Simulation summary

monoclinic InGa5Al4Sb10 in Pm by DFT-HSE06 (remark: doubtful: it includes the strain energy of another functional's geometry) => mixing energy relative to Ga3Al2Sb5 and In3Al2Sb5 in the Cm structure 3.906 meV per atom
monoclinic In5GaAl4Sb10 in Pm by r2SCAN+D3(BJ) (remark: doubtful: it includes the strain energy of another functional's geometry) => mixing energy relative to Ga3Al2Sb5 and In3Al2Sb5 in the Cm structure 2.944 meV per atom
monoclinic In3Ga3Al4Sb10 in Pm by DFT-HSE06 (remark: doubtful: it includes the strain energy of another functional's geometry) => mixing energy relative to Ga3Al2Sb5 and In3Al2Sb5 in the Cm structure 3.925 meV per atom